Compound  Symmetry  Functional  E<sub>form</sub> [eV atom⁻¹]
CsScO2  Fd-3m  r2SCAN meta-GGA  -2.85